| crystal | symmetry | case | method | remark | result |
|---|---|---|---|---|---|
| amorphous InZnO_x (In/Zn = 1/2) | - | O atom (bonded to 1 In and 3 Zn; 3.41 Å from the defect) at interstitial H (charge -1; as H on metal; nearest metals Zn at 1.6 Å, Zn at 1.7 Å, In at 2.8 Å, Zn at 2.8 Å and Zn at 3.3 Å) | r²SCAN | not checked against measurements; a learned potential made the glass; usually not the lowest form at this charge; without the cell's charged background, about 0.2 eV higher per unit of positive charge; with the core hole its sign may differ | initial-state ΔBE(O 1s) vs. the O mean in the defect-free film -0.16 eV; initial-state oxygen 1s core-electron binding energy minus that of the same atom without the defect 0.08 eV |
| the third transition state in the aqueous cleavage of the In-As bond of In(OH)2(H2O)-AsH2 (a cluster model of InAs) by HCl | - | 3 further explicit waters, etchant at 1 mol/L, its parts already together, a path on which the metal first binds the new group; at this point: In-As breaks | B3LYP-D4/C-PCM | - | modulus of the imaginary frequency ωi 42 cm⁻¹ |
| gaseous RuF2Cl | - | name: chlorodifluororuthenium | G0W0@ωB97X-D3(BJ)//ωB97X-D3(BJ) | not checked against measurements | vertical ionization energy from occupied level 7 (counted from the HOMO, degenerate levels as one) 12.7 eV; vertical ionization energy from occupied level 8 (counted from the HOMO, degenerate levels as one) 12.9 eV; vertical ionization energy from occupied level 9 (counted from the HOMO, degenerate levels as one) 13.5 eV; vertical ionization energy from occupied level 10 (counted from the HOMO, degenerate levels as one) 13.7 eV; vertical ionization energy from occupied level 11 (counted from the HOMO, degenerate levels as one) 14.5 eV; vertical ionization energy from occupied level 12 (counted from the HOMO, degenerate levels as one) 14.6 eV |
| adatom-reconstructed clean Ge(111)-2×2 | - | reaction AlCl3(g) → AlCl2* + Cl* (dissociative adsorption; AlCl2 goes to the Ge rest atom and Cl to the Ge adatom) at an adatom and the nearest rest atom (bare Ge and bare Ge), 1.66 nm² cell | transition-state theory on r²SCAN+rVV10 | this method missed its lab check on barriers; the saddle may be that of another motion | base-10 logarithm of the rate constant (s⁻¹) at 300 °C, with the adsorbed state as the initial state 4.7; base-10 logarithm of the rate constant (s⁻¹) at 400 °C, with the adsorbed state as the initial state 5.9; base-10 logarithm of the rate constant (s⁻¹) at 500 °C, with the adsorbed state as the initial state 6.7 |
| surface reaction MoO2* → MoO* + O* over Si-terminated Mo3Si(110) with a preadsorbed O density of 11.8 per nm² | - | 1.35 nm² cell | r²SCAN+rVV10//rev-vdW-DF2 | the same calculation in rev-vdW-DF2 missed its lab check on clean surfaces' barriers; the surface itself rearranges; the layer rearranges into a higher form than its reference, and a lower one may exist; the layer has a lower arrangement that the search missed | activation energy from the adsorbed reactant 1.36 eV |
| amorphous-phase As2Se3 | - | reaction As-Se + NH3 → As-NH2 + H-Se of one molecule with one As-Se bond, at one 2.46 Å bond picked for a low transition state, with the attacked As bonded to 3 Se, and the leaving Se to 2 As at an angle of 91° to the bond, at the transition state | r²SCAN+rVV10 | a learned potential made the glass | net charge on the attacked As by Bader partitioning 0.83 e; Bader effective charge of the departing Se atom -0.35 e; Bader charge of the nitrogen from the molecule -1.26 e; atoms-in-molecules (AIM) net charge of the transferred hydrogen 0.18 e |
| alpha-Al2O3 | R-3c | Hf on Al's site next to Mg on Al's site, charge +1, spin 1/2, about C1 symmetry, nucleus: Al with 6 O at 1.85 to 1.96 Å, 1.94 Å from the atom with the most spin | PBEsol on HSE06 geometries | the isotropic part lacks core polarization | isotropic ²⁷Al HFCC -10.7 MHz; b(²⁷Al) = (A∥ − A_iso)/2 0.56 MHz |
| AlN(10-10), with one NH2 on each top Al and one H on each top N | - | reaction N-AlMeCl* + H → N-AlMe* + HCl (ligand's removal by a hydrogen atom; following N-H* + AlMe2Cl → N-AlMeCl* + CH4; the grafted Al is bonded to one N and one NH2 of the surface), 0.93 nm² cell | RPBE//r²SCAN+rVV10 | not checked against measurements; a lower path may exist; includes a rearrangement after desorption; no saddle was found | overall energy barrier including desorption (largest rise from any state to a subsequent one) 1.05 eV |
| gaseous PO(OMe) | - | name: methoxooxophosphorus | binary-encounter-Bethe (BEB) theory on G0W0 levels//ωB97X-D3(BJ) | not checked against measurements | incident electron energy at maximum ionization cross section 84 eV |
| missing oxygen atom with 2 added fluorine atoms near the interface of o-Hf0.5Zr0.5O2(100) on a-SiO2 | - | 0.7 Å into the orthorhombic Hf0.5Zr0.5O2 from interface 1 | r²SCAN | one site in one model; a lower state of another sort isn't counted; not checked against measurements | binding energy (positive if bound) relative to 2 free F atoms (Fermi level at the VBM of orthorhombic Hf0.5Zr0.5O2) 4.33 eV; binding energy (positive if bound) relative to 2 free F atoms (Fermi level at mid-gap of orthorhombic Hf0.5Zr0.5O2) 8.78 eV |
| the gas-phase ligand exchange WOF4 + Ga(CH3)3 → WO(CH3)F3 + Ga(CH3)2F | - | - | transition-state theory with Eckart tunneling on PBE0-D3(BJ)//ωB97X-D3(BJ) | not checked against measurements; a lower saddle may exist | log10 of the high-pressure-limit rate constant (cm³ molecule⁻¹ s⁻¹) at 100 °C -17.7; log10 of the high-pressure-limit rate constant (cm³ molecule⁻¹ s⁻¹) at 200 °C -17.1; log10 of the high-pressure-limit rate constant (cm³ molecule⁻¹ s⁻¹) at 300 °C -16.7; log10 of the high-pressure-limit rate constant (cm³ molecule⁻¹ s⁻¹) at 400 °C -16.4 |
| ZnO | - | Na atom occupying a Zn lattice site complexed with a N atom occupying an O lattice site (NaZn–NO), charge +2, spin 1, about C1 symmetry, nucleus: O with 4 Zn at 1.92 to 1.98 Å, 2.96 Å from the atom with the most spin | HSE06 | - | principal component of A(¹⁷O) with the smallest absolute value -1.45 MHz; oxygen-17 hyperfine interaction tensor eigenvalue with the middle absolute value -1.77 MHz; ¹⁷O principal hyperfine coupling constant (largest in magnitude) -6.18 MHz; core spin-polarisation contribution to A_iso(¹⁷O) 1.17 MHz |
| HI* + Cl* → HCl* + I* over Ru(0001) at an Cl precoverage of 5.9 per nm² | - | 1.02 nm² cell | harmonic transition-state theory on rev-vdW-DF2 | this method missed its lab check on clean surfaces' barriers; the barrier may be too low, as DFT didn't follow the whole path; DFT didn't follow the whole path | log₁₀(k1/s⁻¹), forward step, per site with θ = 1 for each adsorbed reactant, T = 200 °C 5.8; log₁₀(k1/s⁻¹), forward step, per site with θ = 1 for each adsorbed reactant, T = 300 °C 6.9; log₁₀(k1/s⁻¹), forward step, per site with θ = 1 for each adsorbed reactant, T = 400 °C 7.7; log10 kb (s⁻¹ per site, unit coverages) at 300 °C 3.0 |
| fluorinated anatase TiO2 (001) surface (4.7 terminal F/nm²) with 6.2 HF/nm² adsorbed | - | 1.28 nm² cell | r²SCAN+rVV10 | a rebuilt layer, which a real surface needn't reach; from a provisional projection | mean ICOHP of the intact Ti–O back bonds before modification, for surface Ti bonded to 2 F of the added atoms -4.27 eV; post-modification mean ICOHP of surviving back bonds to O at surface Ti bonded to 2 added F -4.35 eV |
| amorphous GaZnO_x (Ga/Zn = 1/5) | - | O atom (neighbours Zn at 1.93 Å (which has 4 O), Zn at 1.96 Å (3 O), Zn at 2.03 Å (4 O), Zn at 2.05 Å (4 O); 3.23 Å from the defect) at an O vacancy holding one H (charge 0; as H on metal; the missing O was bonded to 4 Zn; nearest metals Zn at 1.9 Å, Zn at 1.9 Å, Zn at 2.2 Å, Zn at 2.7 Å and Zn at 2.9 Å) | r²SCAN | a learned potential made the glass; it may ionize in a larger cell; this form is never the stable one in HSE06 | atomic s spin population ρs in the PAW sphere 0.005 electrons; atomic p spin population (PAW sphere) 0.037 electrons |
| 4H-SiC | P63mc | Al on Si's site next to O on C's site, 4H polytype, charge 0, spin 1/2, on the hexagonal site of C and the quasi-cubic site of Si, about C1 symmetry, nucleus: C with 4 Si at 1.87 to 1.89 Å, 4.6 Å from the atom with the most spin | DD-PBE0 on HSE06 geometries | - | ¹³C Fermi contact term a 19.8 MHz; anisotropic ¹³C HFC A_aniso (A∥ = A_iso + 2A_aniso) 1.59 MHz; net spin within the atom's Voronoi cell 0.017 electrons |